Au2GaMn in Fm-3m, cubic | HSE06 hybrid DFT | net magnetic moment μ: 1.09 μB/atom
CH3N3O2Se in P-1, triclinic, +1.6% biaxial strain in the (010) plane, other dimensions held | HISS (remark: doubtful) | reciprocal of the direction-averaged inverse hole effective mass: 3.965 m_e
Al4Mn3Ni in C2/m, monoclinic | PET-OMat-S (machine-learned potential) (remark: doubtful: it relaxed to a cell whose proportions differ from the given one's by over 8%) | formation energy from the elements: -0.36 eV per atom
As2In4NP in P3m1, trigonal | HSE06 hybrid DFT (remark: doubtful: it includes the strain energy of another functional's geometry) | formation energy from the elements: -0.08 eV per atom
ordered In0.5Ga0.5Se in Fd-3m, cubic | r2SCAN-L (remark: doubtful: it includes the strain energy of another functional's geometry) | energy relative to the P4/mmm ordering: -21.96 meV/atom
Nb2CoSb in P21/m | DFT-LDA | density of electronic states g(E) within roughly 0.2 eV on either side of the Fermi level: 1.016 states/eV per atom | spin polarisation in the vicinity of the Fermi level: -4.11 % | maximum site-projected spin moment: 0.452 μB
Fe4Pt3Mn in Pmmm | r2SCAN meta-GGA | mass density: 12.93 g/cm3 | average distance from each atom to its closest neighbor: 2.666 Å | a: 3.805 Å | lattice parameter b: 3.806 Å | c-axis lattice parameter: 7.659 Å | average Mn-site bond length (12 nearest neighbors): 2.693 Å
S2Se2V5 in C2/m, monoclinic, +1.2% biaxial strain in the (001) plane | PBEsol+DMFT | largest screened d-shell local moment in the paramagnetic phase: 0.344 μB | highest instantaneous on-site magnetic moment of the d electrons: 1.912 μB | mass enhancement m*/m: 1.377